{"formula": "Ge(100)-2×1 with the dangling bond of every dimer atom saturated by one H", "case": "etch step (*Ge)2(*GeH)GeF + H2O(g) → (*Ge)2GeF(OH) + *GeH2 (H2O breaking the Ge-Ge dimer bond), simulation cell of 1.28 nm²", "xc": "r²SCAN+rVV10", "Ge-O distance at the transition state (a bond that the reaction forms) [Å]": 2.07, "Ge-H distance at the transition state (a bond that the reaction forms) [Å]": 2.38, "oxygen–hydrogen separation in the transition state for the bond that breaks [Å]": 1.00, "TS bond distance of the Ge–Ge bond cleaved in the reaction [Å]": 3.25}
{"formula": "Si0.5Ge0.5(100)-(2×1), with one H on each dimer atom", "case": "etch step (*Ge)2(*SiH)Ge(OH) + H2O(g) → (*Ge)(*SiH)Ge(OH)2 + *GeH (H2O breaking the Ge-Ge back bond), 1.22 nm² cell", "xc": "r²SCAN+rVV10", "remark": "one random arrangement of the alloy", "Ge-O distance at the transition state (a bond that the reaction forms) [Å]": 1.93, "Ge-H distance at the transition state (a bond that the reaction forms) [Å]": 1.82, "oxygen–hydrogen separation in the transition state for the bond that breaks [Å]": 1.20, "TS bond distance of the Ge–Ge bond cleaved in the reaction [Å]": 3.42, "TS imaginary frequency (lower bound) [cm⁻¹]": 755}